First-principles data

formula; space group; case; lab value; theory; remark; result
MoPd4; R-3m; -1.5% biaxial strain in the (0001) plane; -; r2SCAN; -; "near-Fermi-level density of states (DOS, window half-width ≈ 0.2 eV) 1.223 states/eV per atom; strain energy per atom 8.998 meV per atom; mean in-plane stress (negative in compression) -6.751 GPa"
Al3Pt4W; P4/mmm, #123; -; -; HSE06; -; E_f -0.84 eV per atom
CaAg2SiSSe3; Cm, #8; -; -; r²SCAN+SOC; doubtful: it includes the strain energy of another functional's geometry; E_f -0.83 eV per atom
Al2W; Cmcm, #63; at a pressure of 6 GPa; -; r2SCAN; -; "lattice parameter a 3.678 Å; cell length b 13.02 Å; lattice parameter c 3.635 Å; crystal density 9.070 g cm⁻³; mean distance to the closest neighbouring atom 2.595 Å; shortest W nearest-neighbour distance 2.605 Å"
In2AlP2As; I-4m2; -; -; PBEsol; -; bulk elastic modulus 69 GPa
InRhRuHf; F-43m, #216; -; -; SevenNet-0 (machine-learned potential); without LO-TO splitting; highest-frequency Γ mode without LO–TO splitting 166 cm⁻¹
SrGe2Br5Cl; Cm; -; -; B1WC; -; theoretical E_g (direct) 3.680 eV
NbVP; P-62m; -; -; PBEsol; without LO-TO splitting; highest-frequency Γ mode without LO–TO splitting 466 cm⁻¹
Mg2CdHgS2Se2; Pmm2; +3% biaxial strain in the (010) plane; -; PBEsol; -; mean atomic volume 26.2 Å³ per atom
CuSc6P2; P-62m, #189; -; -; PET-OMat-S (machine-learned potential); -; E_f -0.72 eV per atom
Sc3Ga2N5; C2/m, #12; -; -; r²SCAN+rVV10; -; theoretical E_g (direct) 1.747 eV
AlScCdSe3Te; P1, #1; -; -; r2SCAN; without LO-TO splitting; highest-frequency Γ mode without LO–TO splitting 358 cm⁻¹
Ga2Al3Sb2As3; Cm, #8; +1% equibiaxial strain in (001); -; PBEsol; -; theoretical E_g (direct) 0.880 eV
CuW3; Pm-3n, #223; -; -; PBEsol; -; mean atomic volume 14.7 Å³ per atom
Sn4CuPd2; R-3m, #166; at a pressure of 3 GPa; -; r2SCAN; without LO-TO splitting; highest-frequency Γ mode without LO–TO splitting 229 cm⁻¹
LiO; P-6m2; at 4 GPa; -; PBEsol; -; "lowest optical phonon frequency at Γ (imaginary shown as negative) 237.5 cm⁻¹; 300 K lattice thermal conductivity (LTC) transverse to the c axis 7.331 W/m-K"
TiRh2Sn; Fmmm; -; -; MS0; -; near-Fermi-level density of states (DOS, window half-width ≈ 0.4 eV) 0.405 states/eV per atom
TiSi2C3; Pmm2, #25; -; -; PBEsol; doubtful; total (electronic + ionic) dielectric constant 16.4
Ga2CdTi; P4/mmm, #123; -; -; HSE06; -; lowest optical phonon frequency at Γ (imaginary shown as negative) 114.8 cm⁻¹
GeSiO4; I41md, #109; -1% [110] uniaxial strain; -; evGW@r²SCAN; -; theoretical VBM–CBM gap 6.76 eV
SrLaAuIn; F-43m; -; -; PET-MAD-S 1.6 (machine-learned potential); -; "polycrystalline P-wave velocity 3.121 km s⁻¹; shear sound speed (polycrystalline) 1.552 km s⁻¹; elastic Debye temperature θ_D 168.9 K"
B2 CoFe; Pm-3m; -3% biaxial strain in the (111) plane, other dimensions held; unstrained CoFe (Pm-3m): ordered moment = 2.9 μB (for Fe, ordered alloy, neutron diffraction and magnetometer); HSE06; -; "near-Fermi-level density of states (DOS, window half-width ≈ 0.2 eV) 0.139 states/eV per atom; spin polarisation near the Fermi level 56.59 %; maximum site-projected spin moment 3.295 μ_B; strain energy per atom 32.10 meV per atom; mean in-plane stress (negative in compression) -15.79 GPa"
Ni2Pd2GeSi; P4mm, #99; -; -; MACE-MPA-0 (machine-learned potential); -; mean atomic volume 13.4 Å³ per atom
PdRb2F3Br; Amm2, #38; -; -; SevenNet-l3i5 (machine-learned potential); -; E_f -1.95 eV per atom